Computed values

With PBEsol on HSE06 geometries, we obtain for a Mo substitutional on Ge in tetragonal germanium dioxide (charge 0, spin 1, about D2h symmetry, nucleus: Mo with 6 O at 1.97 to 1.99 Å, part of the defect and with the most spin) (remark: not checked against measurements) a ⁹⁵Mo nuclear quadrupole coupling constant of 9.50 MHz.